First-principles data

Compound, Symmetry, Functional, Lattice constant a [Å], Lattice constant c [Å]
C2 Ge3 Si3 Sn2, "I-4m2, No. 119", r2SCAN meta-GGA, 3.754, 26.52